1. elpasolite LuNaCs2F6: PBEsol, at the ground state's structure estimated depth of the Ce³⁺ 5d level below the conduction band edge 0.59 eV